orthorhombic Sb(SeH)Se (space group Pnma) by r2SCAN+rVV10 → electrons per atom (filled shells, Sb 5s) 1.9, band centre from the valence band top (filled shells, Sb 5s) -8.08 eV, electrons per atom (filled shells, Sb 5p) 2.5, electrons per atom (filled shells, H 1s) 0.6, band centre from the valence band top (filled shells, H 1s) -5.02 eV, electrons per atom (filled shells, Se 4p) 4.4
orthorhombic Rb2Cu2ZrTe4 (space group C222) by r2SCAN+rVV10 → electrons per atom (filled shells, Rb 4p) 6.0, band centre from the valence band top (filled shells, Rb 4p) -11.65 eV, electrons per atom (filled shells, Cu 3d) 9.8, band centre from the valence band top (filled shells, Cu 3d) -2.14 eV, electrons per atom (filled shells, Zr 4d) 3.1, band centre from the valence band top (filled shells, Zr 4d) -2.27 eV
tetragonal Ba2NiIrSi2 (space group P-4m2) by r2SCAN+rVV10 → electrons per atom (filled shells, Si 3p) 3.3, band centre from the Fermi level (filled shells, Si 3p) -3.32 eV
tetragonal La2MgZrO (space group P4/mmm) by r2SCAN → electrons per atom (filled shells, O 2p) 4.8, band centre from the Fermi level (filled shells, O 2p) -5.94 eV
La2IrPt (space group Amm2) by r2SCAN → electrons per atom (filled shells, Pt 5d) 8.9, band centre from the Fermi level (filled shells, Pt 5d) -3.48 eV
tetragonal CaMo2Si2C (space group P4/mmm) by r2SCAN → electrons per atom (filled shells, Mo 4d) 5.3, band centre from the Fermi level (filled shells, Mo 4d) -3.08 eV, electrons per atom (filled shells, Si 3p) 3.0, band centre from the Fermi level (filled shells, Si 3p) -3.41 eV, electrons per atom (filled shells, C 2p) 3.2, band centre from the Fermi level (filled shells, C 2p) -4.28 eV
tetragonal V2ZnAl (space group P4/mmm) by r2SCAN → electrons per atom (filled shells, V 3d) 4.1, band centre from the Fermi level (filled shells, V 3d) -1.85 eV, electrons per atom (filled shells, Zn 3d) 9.9, band centre from the Fermi level (filled shells, Zn 3d) -7.77 eV, electrons per atom (filled shells, Al 3p) 2.8, band centre from the Fermi level (filled shells, Al 3p) -3.60 eV
monoclinic La4AsNSe2 (space group P2/m) by r2SCAN+rVV10 → electrons per atom (filled shells, La 5d) 1.8, band centre from the Fermi level (filled shells, La 5d) -2.76 eV, electrons per atom (filled shells, La 4f) 0.2, band centre from the Fermi level (filled shells, La 4f) -2.34 eV, electrons per atom (filled shells, As 4s) 1.4, band centre from the Fermi level (filled shells, As 4s) -10.49 eV
BaFe2Se3 (space group Pmc21) by r2SCAN+rVV10 → electrons per atom (filled shells, Ba 5p) 6.0, band centre from the valence band top (filled shells, Ba 5p) -13.31 eV, electrons per atom (filled shells, Fe 3d) 6.5, band centre from the valence band top (filled shells, Fe 3d) -2.93 eV, electrons per atom (filled shells, Se 4p) 5.0, band centre from the valence band top (filled shells, Se 4p) -2.87 eV
Y3AgGa3Ge2 (space group P-62m) by r2SCAN → electrons per atom (filled shells, Y 4d) 2.1, band centre from the Fermi level (filled shells, Y 4d) -2.67 eV, electrons per atom (filled shells, Ag 4d) 9.7, band centre from the Fermi level (filled shells, Ag 4d) -5.96 eV, electrons per atom (filled shells, Ga 4s) 1.2, band centre from the Fermi level (filled shells, Ga 4s) -6.57 eV
monoclinic CuAuSn6 (space group C2/m) by r2SCAN → electrons per atom (filled shells, Cu 3d) 9.7, band centre from the Fermi level (filled shells, Cu 3d) -3.79 eV, electrons per atom (filled shells, Au 5d) 9.5, band centre from the Fermi level (filled shells, Au 5d) -5.37 eV, electrons per atom (filled shells, Sn 5s) 1.6, band centre from the Fermi level (filled shells, Sn 5s) -6.95 eV
monoclinic Ni3Sb5Te (space group P2/m) by r2SCAN → electrons per atom (filled shells, Ni 3d) 8.9, band centre from the Fermi level (filled shells, Ni 3d) -2.51 eV, electrons per atom (filled shells, Sb 5s) 1.8, band centre from the Fermi level (filled shells, Sb 5s) -9.49 eV, electrons per atom (filled shells, Sb 5p) 3.3, band centre from the Fermi level (filled shells, Sb 5p) -3.43 eV